Calculations on Ag2BiO4Sb [C2, monoclinic] with evGW0@PBEsol yield a calculated direct gap Eg,dir of 2.073 eV.